Simulation summary

gaseous CrS3, name: chromium trisulfide / binary-encounter-Bethe (BEB) theory on G0W0 levels//ωB97X-D3(BJ) (remark: not checked against measurements; spin-contaminated) / electron-impact ionisation rate coefficient for Maxwellian electrons at kT = 2 eV 5.6e-16 m³/s / electron-impact ionisation rate coefficient for Maxwellian electrons at kT = 3 eV 4.4e-15 m³/s / electron-impact ionisation rate coefficient for Maxwellian electrons at kT = 5 eV 2.6e-14 m³/s / electron-impact ionisation rate coefficient for Maxwellian electrons at kT = 10 eV 1.2e-13 m³/s
gaseous PF3, name: phosphorus trifluoride / binary-encounter-Bethe (BEB) theory on G0W0 levels//ωB97X-D3(BJ) (remark: not checked against measurements) / electron-impact ionisation rate coefficient for Maxwellian electrons at kT = 2 eV 2.8e-17 m³/s / electron-impact ionisation rate coefficient for Maxwellian electrons at kT = 3 eV 3.5e-16 m³/s / electron-impact ionisation rate coefficient for Maxwellian electrons at kT = 5 eV 3.5e-15 m³/s / electron-impact ionisation rate coefficient for Maxwellian electrons at kT = 10 eV 2.6e-14 m³/s
gaseous MoO(OMe)2, name: dimethoxooxomolybdenum / binary-encounter-Bethe (BEB) theory on G0W0 levels//ωB97X-D3(BJ) (remark: not checked against measurements; a ground state's spin is unsure) / electron-impact ionisation rate coefficient for Maxwellian electrons at kT = 2 eV 7.8e-16 m³/s / electron-impact ionisation rate coefficient for Maxwellian electrons at kT = 3 eV 4.6e-15 m³/s / electron-impact ionisation rate coefficient for Maxwellian electrons at kT = 5 eV 2.4e-14 m³/s / electron-impact ionisation rate coefficient for Maxwellian electrons at kT = 10 eV 1.2e-13 m³/s
gaseous WOCl4, name: tetrachlorooxotungsten / binary-encounter-Bethe (BEB) theory on G0W0 levels//ωB97X-D3(BJ) (remark: not checked against measurements) / electron-impact ionisation rate coefficient for Maxwellian electrons at kT = 2 eV 2.8e-16 m³/s / electron-impact ionisation rate coefficient for Maxwellian electrons at kT = 3 eV 3e-15 m³/s / electron-impact ionisation rate coefficient for Maxwellian electrons at kT = 5 eV 2.3e-14 m³/s / electron-impact ionisation rate coefficient for Maxwellian electrons at kT = 10 eV 1.3e-13 m³/s
gaseous WF6(thf), name: hexafluoro(tetrahydrofuran)tungsten / binary-encounter-Bethe (BEB) theory on G0W0 levels//ωB97X-D3(BJ) (remark: not checked against measurements) / electron-impact ionisation rate coefficient for Maxwellian electrons at kT = 2 eV 1.3e-16 m³/s / electron-impact ionisation rate coefficient for Maxwellian electrons at kT = 3 eV 1.7e-15 m³/s / electron-impact ionisation rate coefficient for Maxwellian electrons at kT = 5 eV 1.6e-14 m³/s / electron-impact ionisation rate coefficient for Maxwellian electrons at kT = 10 eV 1.1e-13 m³/s
gaseous pyrimidine / binary-encounter-Bethe (BEB) theory on Hartree-Fock orbitals with an ωB97M-V threshold (remark: not checked against measurements) / electron-impact ionisation rate coefficient for Maxwellian electrons at kT = 2 eV 2.5e-16 m³/s
gaseous SnMe2(NH2), name: amidodimethyltin / binary-encounter-Bethe (BEB) theory on G0W0 levels//ωB97X-D3(BJ) (remark: not checked against measurements) / electron-impact ionisation rate coefficient for Maxwellian electrons at kT = 2 eV 7.7e-16 m³/s / electron-impact ionisation rate coefficient for Maxwellian electrons at kT = 3 eV 4.7e-15 m³/s / electron-impact ionisation rate coefficient for Maxwellian electrons at kT = 5 eV 2.5e-14 m³/s / electron-impact ionisation rate coefficient for Maxwellian electrons at kT = 10 eV 1.1e-13 m³/s
gaseous Ru(CO)3(PMe3), name: tricarbonyl(trimethylphosphine)ruthenium / binary-encounter-Bethe (BEB) theory on G0W0 levels//ωB97X-D3(BJ) (remark: not checked against measurements) / electron-impact ionisation rate coefficient for Maxwellian electrons at kT = 2 eV 1.5e-15 m³/s / electron-impact ionisation rate coefficient for Maxwellian electrons at kT = 3 eV 8.7e-15 m³/s / electron-impact ionisation rate coefficient for Maxwellian electrons at kT = 5 eV 4.5e-14 m³/s / electron-impact ionisation rate coefficient for Maxwellian electrons at kT = 10 eV 2.1e-13 m³/s
gaseous SiFBrI, name: bromofluoroiodosilyl radical / binary-encounter-Bethe (BEB) theory on G0W0 levels//ωB97X-D3(BJ) (remark: not checked against measurements) / electron-impact ionisation rate coefficient for Maxwellian electrons at kT = 2 eV 4.9e-16 m³/s / electron-impact ionisation rate coefficient for Maxwellian electrons at kT = 3 eV 3.8e-15 m³/s / electron-impact ionisation rate coefficient for Maxwellian electrons at kT = 5 eV 2.3e-14 m³/s / electron-impact ionisation rate coefficient for Maxwellian electrons at kT = 10 eV 1.1e-13 m³/s
gaseous Nb(OEt)3, name: triethoxoniobium / binary-encounter-Bethe (BEB) theory on G0W0 levels//ωB97X-D3(BJ) (remark: not checked against measurements) / electron-impact ionisation rate coefficient for Maxwellian electrons at kT = 2 eV 2.9e-15 m³/s / electron-impact ionisation rate coefficient for Maxwellian electrons at kT = 3 eV 1.2e-14 m³/s / electron-impact ionisation rate coefficient for Maxwellian electrons at kT = 5 eV 5.3e-14 m³/s / electron-impact ionisation rate coefficient for Maxwellian electrons at kT = 10 eV 2.3e-13 m³/s
gaseous Mg(NH2)(NEtMe), name: amido(ethylmethylamido)magnesium / binary-encounter-Bethe (BEB) theory on G0W0 levels//ωB97X-D3(BJ) (remark: not checked against measurements) / electron-impact ionisation rate coefficient for Maxwellian electrons at kT = 2 eV 9.1e-16 m³/s / electron-impact ionisation rate coefficient for Maxwellian electrons at kT = 3 eV 5.5e-15 m³/s / electron-impact ionisation rate coefficient for Maxwellian electrons at kT = 5 eV 3e-14 m³/s / electron-impact ionisation rate coefficient for Maxwellian electrons at kT = 10 eV 1.4e-13 m³/s
gaseous La(OEt)3, name: triethoxolanthanum / binary-encounter-Bethe (BEB) theory on G0W0 levels//ωB97X-D3(BJ) (remark: not checked against measurements) / electron-impact ionisation rate coefficient for Maxwellian electrons at kT = 2 eV 8.9e-16 m³/s / electron-impact ionisation rate coefficient for Maxwellian electrons at kT = 3 eV 6.7e-15 m³/s / electron-impact ionisation rate coefficient for Maxwellian electrons at kT = 5 eV 4.2e-14 m³/s / electron-impact ionisation rate coefficient for Maxwellian electrons at kT = 10 eV 2.1e-13 m³/s
gaseous InH(NMe2)2, name: bis(dimethylamido)hydridoindium / binary-encounter-Bethe (BEB) theory on G0W0 levels//ωB97X-D3(BJ) (remark: not checked against measurements) / electron-impact ionisation rate coefficient for Maxwellian electrons at kT = 2 eV 9.7e-16 m³/s / electron-impact ionisation rate coefficient for Maxwellian electrons at kT = 3 eV 6.1e-15 m³/s / electron-impact ionisation rate coefficient for Maxwellian electrons at kT = 5 eV 3.4e-14 m³/s / electron-impact ionisation rate coefficient for Maxwellian electrons at kT = 10 eV 1.6e-13 m³/s
gaseous TeMe(NiPr2), name: (diisopropylamido)(methyl)tellurium / binary-encounter-Bethe (BEB) theory on G0W0 levels//ωB97X-D3(BJ) (remark: not checked against measurements) / electron-impact ionisation rate coefficient for Maxwellian electrons at kT = 2 eV 1.6e-15 m³/s / electron-impact ionisation rate coefficient for Maxwellian electrons at kT = 3 eV 9.4e-15 m³/s / electron-impact ionisation rate coefficient for Maxwellian electrons at kT = 5 eV 5e-14 m³/s / electron-impact ionisation rate coefficient for Maxwellian electrons at kT = 10 eV 2.3e-13 m³/s
gaseous Co(tBu-dad), name: (1,4-di-tert-butyl-1,4-diazabutadiene)cobalt / binary-encounter-Bethe (BEB) theory on Hartree-Fock orbitals with an ωB97M-V threshold (remark: not checked against measurements; its ionization threshold is unsure; Hartree-Fock's electronic state differs from DFT's, so it's rougher; a ground state's spin is unsure) / electron-impact ionisation rate coefficient for Maxwellian electrons at kT = 2 eV 3.5e-15 m³/s / electron-impact ionisation rate coefficient for Maxwellian electrons at kT = 3 eV 1.4e-14 m³/s / electron-impact ionisation rate coefficient for Maxwellian electrons at kT = 5 eV 5.6e-14 m³/s
gaseous SeOF, name: fluorooxoselenium / binary-encounter-Bethe (BEB) theory on G0W0 levels//ωB97X-D3(BJ) (remark: not checked against measurements) / electron-impact ionisation rate coefficient for Maxwellian electrons at kT = 2 eV 8.2e-17 m³/s / electron-impact ionisation rate coefficient for Maxwellian electrons at kT = 3 eV 7.7e-16 m³/s / electron-impact ionisation rate coefficient for Maxwellian electrons at kT = 5 eV 5.8e-15 m³/s / electron-impact ionisation rate coefficient for Maxwellian electrons at kT = 10 eV 3.5e-14 m³/s